Computed values

| Compound | Space group | Case | Functional | Result |
|---|---|---|---|---|
| thallium dysprosium copper chloride (Tl2DyCuCl6) | Fm-3m | using the Cs2DyCuCl6 cell parameters | PBEsol | mean distance to the nearest neighbour 2.730 Å; mean distance from the Tl site to its 12 nearest neighbours 3.627 Å |
| WS2 (tungsten disulphide) | - | 2D sheet, biaxial strain ε_∥ = +1.2% | PBEsol | mean distance to the nearest neighbour 2.407 Å; height between the outermost atoms 3.110 Å; shortest distance from W to its first shell of neighbours 2.407 Å; longest distance from W to its first shell of neighbours 2.407 Å |
| Pb2SiGeO8 | Pm | using the Sn2SiGeO8 cell parameters | PBE | mean distance to the nearest neighbour 1.909 Å; mean distance from the Pb site to its 6 nearest neighbours 2.112 Å |
| cesium potassium cadmium selenide (CsKCdSe2) | P-4m2 | using the CsKMgSe2 cell parameters | PBEsol | mean distance to the nearest neighbour 2.976 Å; mean distance from the Cd site to its 4 nearest neighbours 2.766 Å |
| LiZnPSe4 | I-4 | using the LiZnPS4 cell parameters | PBEsol | mean distance to the nearest neighbour 2.260 Å; mean distance from the Se site to its first shell of neighbours 2.206 Å |
| Sc2Se3 (scandium(III) selenide) | Pnma | under biaxial strain of +2% in the (100) plane, other dimensions fixed | r2SCAN | mean distance to the nearest neighbour 2.781 Å; shortest distance from Sc to its first shell of neighbours 2.767 Å; longest distance from Sc to its first shell of neighbours 2.888 Å |
| zirconium platinum silicide (ZrPtSi2) | Pmn2_1 | using the ZrNiSi2 cell parameters | PBE | mean distance to the nearest neighbour 2.509 Å; mean distance from the Pt site to its 7 nearest neighbours 2.520 Å |
| ordered Sc0.75Ga0.25N | Pmmm | using the Sc3InN4 cell parameters | PBEsol | mean distance to the nearest neighbour 2.241 Å; mean distance from the Ga site to its 6 nearest neighbours 2.243 Å |
| scandium gallium oxide (ScGaO3) | R3c | using the InGaO3 cell parameters | PBEsol | mean distance to the nearest neighbour 1.984 Å; mean distance from the Sc site to its 6 nearest neighbours 2.135 Å |
| In3AlP3As | P3m1 | using the Ga3AlP3As cell parameters | PBEsol | mean distance to the nearest neighbour 2.354 Å; mean distance from the In site to its 4 nearest neighbours 2.416 Å |
| niobium tungsten oxide (NbWO4) | Cmmm | uniaxial [100] strain of -2.4%, laterally clamped | PBE | mean distance to the nearest neighbour 1.991 Å; shortest distance from Nb to its first shell of neighbours 2.046 Å; longest distance from Nb to its first shell of neighbours 2.050 Å |
| lithium gold tantalum bromide (LiAuTaBr6) | R3 | using the LiAuTaCl6 cell parameters | rev-vdW-DF2 | mean distance to the nearest neighbour 2.523 Å; mean distance from the Br site to its first shell of neighbours 2.563 Å |
| Co2Ni | Cm | +3% uniaxial strain along [001], other dimensions held | r2SCAN | mean distance to the nearest neighbour 2.449 Å; shortest distance from Co to its first shell of neighbours 2.441 Å; longest distance from Co to its first shell of neighbours 2.528 Å |
| NiHI | P6_3/mmc | uniaxial [0001] strain of +1.5%, laterally clamped | PBE | mean distance to the nearest neighbour 1.940 Å; shortest distance from H to its first shell of neighbours 1.639 Å; longest distance from H to its first shell of neighbours 1.639 Å |
| cobalt iridium chloride (CoIrCl6) | - | 2D sheet, biaxial strain ε_∥ = +0.75% | PBE | mean distance to the nearest neighbour 2.290 Å; height between the outermost atoms 2.547 Å; shortest distance from Ir to its first shell of neighbours 2.358 Å; longest distance from Ir to its first shell of neighbours 2.358 Å |
| InTaO4 (indium tantalate) | Cmmm | using the InVO4 cell parameters | r2SCAN | mean distance to the nearest neighbour 1.950 Å; mean distance from the Ta site to its 6 nearest neighbours 1.950 Å |